Calculated properties

formula & space group & case & functional & result \\
\hline
gadolinium manganese osmium hydride GdMnOsH$_6$ & F$\bar{4}$3m & element: H & a learned potential, harmonic, on a structure that the potential relaxed and DFT didn't & lowest Γ-point optical phonon frequency from a machine-learned potential (negative if imaginary) 127 cm⁻¹; MLIP highest zone-center phonon frequency without the non-analytical correction 1908 cm⁻¹; lowest phonon frequency at cell-doubling wavevectors from a machine-learning potential (negative if imaginary) 61 cm⁻¹; wavenumber of the largest imaginary mode from a machine-learned force field (written as negative, 0 if absent) 0 cm⁻¹; MLIP maximum phonon frequency 1908 cm⁻¹; MLIP-predicted mean phonon wavenumber 773 cm⁻¹ \\
Ag2TaVO6 & Pc & - & a learned potential, harmonic, on a structure that the potential relaxed and DFT didn't & lowest Γ-point optical phonon frequency from a machine-learned potential (negative if imaginary) 44 cm⁻¹; MLIP highest zone-center phonon frequency without the non-analytical correction 921 cm⁻¹; lowest phonon frequency at cell-doubling wavevectors from a machine-learning potential (negative if imaginary) 36 cm⁻¹; wavenumber of the largest imaginary mode from a machine-learned force field (written as negative, 0 if absent) 0 cm⁻¹; MLIP maximum phonon frequency 921 cm⁻¹; MLIP-predicted mean phonon wavenumber 321 cm⁻¹ \\
tantalum nickel hydride Ta$_2$NiH$_2$ & I4/mmm & element: H & a learned potential, harmonic, on a structure that the potential relaxed and DFT didn't & lowest Γ-point optical phonon frequency from a machine-learned potential (negative if imaginary) 101 cm⁻¹; MLIP highest zone-center phonon frequency without the non-analytical correction 1379 cm⁻¹; lowest phonon frequency at cell-doubling wavevectors from a machine-learning potential (negative if imaginary) -48 cm⁻¹; wavenumber of the largest imaginary mode from a machine-learned force field (written as negative, 0 if absent) -64 cm⁻¹; MLIP maximum phonon frequency 1388 cm⁻¹ \\
Cs$_3$RbCu$_3$Cd$_5$Sb$_{15}$ & R3 & element: Cs & a learned potential, harmonic, on a structure that the potential relaxed and DFT didn't & lowest Γ-point optical phonon frequency from a machine-learned potential (negative if imaginary) 30 cm⁻¹; MLIP highest zone-center phonon frequency without the non-analytical correction 202 cm⁻¹; lowest phonon frequency at cell-doubling wavevectors from a machine-learning potential (negative if imaginary) 23 cm⁻¹; wavenumber of the largest imaginary mode from a machine-learned force field (written as negative, 0 if absent) 0 cm⁻¹; MLIP maximum phonon frequency 202 cm⁻¹; MLIP-predicted mean phonon wavenumber 106 cm⁻¹ \\
iridium silicide IrSi$_2$ & Fm$\bar{3}$m & - & a learned potential, harmonic, on a structure that the potential relaxed and DFT didn't & lowest Γ-point optical phonon frequency from a machine-learned potential (negative if imaginary) 273 cm⁻¹; MLIP highest zone-center phonon frequency without the non-analytical correction 319 cm⁻¹; lowest phonon frequency at cell-doubling wavevectors from a machine-learning potential (negative if imaginary) 56 cm⁻¹; wavenumber of the largest imaginary mode from a machine-learned force field (written as negative, 0 if absent) 0 cm⁻¹; MLIP maximum phonon frequency 372 cm⁻¹; MLIP-predicted mean phonon wavenumber 240 cm⁻¹ \\